Calculated properties

compound, space group, case, method, remark, result
gaseous Ru(PF3)3, -, name: tris(trifluorophosphine)ruthenium, binary-encounter-Bethe (BEB) theory on G0W0 levels//ωB97X-D3(BJ), not checked against measurements; a ground state's spin is unsure, electron-impact TICS at 10 eV 0.418 Å²; electron-impact TICS at 12 eV 1.25 Å²; electron-impact TICS at 15 eV 2.63 Å²; electron-impact TICS at 20 eV 5.96 Å²; electron-impact TICS at 30 eV 13.1 Å²; electron-impact TICS at 50 eV 20.2 Å²
ZnTe (F-43m) with As on 6.25% of the Te sites (1.1×10²¹ cm⁻³), -, "periodic array of neutral dopants, at the undoped r2SCAN+rVV10 lattice, no spin-orbit coupling", TASK on r2SCAN geometries, the same calculation in HSE06 missed its lab check, doping-induced increase in optical bandgap 0.338 eV; hole optical effective mass 0.541 m_e; intraband plasma frequency 1.68 eV
4H-CSi, -, "(P_Si–C_Si) defect complex, 4H polytype, charge 0, spin 1/2, on the quasi-cubic site of Si and the quasi-cubic site of Si, about C1 symmetry, nucleus: P with 4 C at 1.71 to 1.84 Å, part of the defect, 3.53 Å from the atom with the most spin", r2SCAN on HSE06 geometries, this charge is never the stable one; the isotropic part lacks core polarization, isotropic ³¹P hyperfine coupling constant -8.26 MHz; ³¹P dipolar HFC A_dip (A∥ = A_iso + 2A_dip) -0.62 MHz
methylated silica glass (SiCOH) with equal numbers of methyl groups and Si atoms (simulation cell Si22C22O33H66), -, "reaction Si-CH3 + H2S → Si-SH + CH4 of one molecule with one Si-CH3 bond, at one 1.85 Å bond picked for a low transition state, with the attacked Si bonded to 2 O and 2 C, and the leaving C to 3 H and 1 Si at angles of 111°, 111° and 113° to the bond", r2SCAN+rVV10, this method missed its lab check on reaction energies; the glass is a bond-switching model, "energy change on reaction (starting from the free gas and the empty glass, by-product lost to the gas phase, negative if energetically favoured) -0.71 eV"
gaseous PMe2(OSiMe3), -, name: dimethyl(trimethylsiloxy)phosphine, G0W0@ωB97X-D3(BJ)//ωB97X-D3(BJ), -, "IE of occupied level 13, numbered from the top with degenerate levels merged 16.0 eV; IE of occupied level 14, numbered from the top with degenerate levels merged 18.6 eV"
SiTi, "Pnma, orthorhombic", point defect Cd_Ti, DFT (r2SCAN), not checked against measurements, solution energy of Cd relative to bulk Cd and bulk Ti 3.99 eV
"HfO2 (Pbcn, SG 60)", -, "clamped to the polar phase's (101) plane at +3% biaxial strain, in its own lowest orientation", r2SCAN+rVV10, not checked against measurements, shortest edge length of the pseudo-cubic unit cell 4.921 Å; intermediate pseudocubic lattice parameter 5.169 Å; maximum pseudocubic lattice parameter 5.683 Å
solid Ca(C12H26O6)(hfac)2 (C12H26O6 has SMILES COCCOCCOCCOCCOCCOC), -, "molecular crystal, space group C2/c, 4 formula units per primitive cell, hypothetical packing copied from the Ba analogue", r2SCAN+rVV10//rev-vdW-DF2, the same calculation in rev-vdW-DF2 missed its lab check on differences between like compounds, static-lattice sublimation energy 163.9 kJ mol⁻¹; estimated sublimation enthalpy ΔH_sub at 298 K (static ΔE_sub − 2RT) 159.0 kJ mol⁻¹
Si2Ti, "Cmcm, orthorhombic", "diffusion of interstitial S, on the way S takes a site of Si and pushes that atom out, at the highest saddle for diffusion in three dimensions, S next to 5 Si and 2 Ti, host Si displaced off the lattice sites", DFT (r2SCAN), -, lower local-mode energy ħω_⊥ of sulfur transverse to the path (frozen host) 36 meV; higher S vibrational frequency ħω normal to the jump path in a rigid host lattice 55 meV
wurtzite AlN, "P63mc, hexagonal", "point defect Fe_Al, net spin 4 μB at charge +1 and 5 μB at charge 0", HISS, such values missed their lab check, "vertical emission energy for radiative electron capture at charge state +1 5.40 eV; vertical excitation energy from the VBM to the defect level, initial charge state +1 1.22 eV"
In-Ga-O in the amorphous phase (In:Ga at. ratio 1:1), -, "O atom (neighbours Ga at 1.91 Å (which has 5 O), In at 2.04 Å (5 O), In at 2.13 Å (6 O)), defect-free, quenched sample 6, 1 eV broadening, energy scale calibrated to ZnO's measured peak", r2SCAN with half a core hole, such values missed their lab check; a learned potential made the glass, O K-edge onset energy (σ = 0.25 Mb) 531.34 eV; spectral centroid Ec of the oxygen K-edge absorption in the range 528 to 548 eV 538.78 eV; O K-edge XANES peak energy (peak 1 of 2) 533.1 eV; energy of the 2nd of 2 peaks in the O K-edge XANES 539.6 eV
NNb, "Fm-3m, cubic", "under a constant hydrostatic tension of 2 GPa, in tension along [111], other stresses relaxed, stress and strain counted from the hydrostatic state", DFT (r2SCAN), "in r2SCAN the structure is unstable, or nearly so, even before it's strained", enthalpy change ΔH at a tensile strain of 1% 0.6 meV atom⁻¹; enthalpy change ΔH at a tensile strain of 2.5% 3.8 meV atom⁻¹; enthalpy change ΔH at a tensile strain of 5% 15.8 meV atom⁻¹; enthalpy change ΔH at a tensile strain of 7.5% 35.5 meV atom⁻¹; enthalpy change ΔH at a tensile strain of 10% 61.3 meV atom⁻¹; enthalpy change ΔH at a tensile strain of 12.5% 90.5 meV atom⁻¹